Task: estimate the GGA-PBEsol result for the band of the Si-H stretch of SiH bonded to three Si (2 modes per cell) at the reacting site before the step O-H* + O-MoO2Cl* → (O)2MoO2* + HCl (earlier: MoO2Cl2 binds at O-H and loses Cl as HCl) on silicon (100)-(2×1) surface with one OH group and one hydrogen atom per dimer and the groups lined up on one side of the row (1.2 nm² supercell) (remark: not checked against measurements; another conformer than in r2SCAN+rVV10; rough, from few k-points).
Answer: total in-plane IR intensity per cell (both components added) 31 km/mol

Task: estimate the rev-vdW-DF2 result for the band of the O-H stretch of hydrogen-bonded OH bonded to two Hf (the lower in wavenumber of 2 such; one mode per cell) at the reacting site after the step O-H* + SiCl4 → O-SiCl3* + HCl on hydroxylated monoclinic HfO2(-111), with 2.3 terminal OH and 2.3 bridging OH per nm² (1.3 nm² cell) (remark: not checked against measurements; the product may have lower forms).
Answer: infrared intensity per cell for polarization perpendicular to the surface 20 km/mol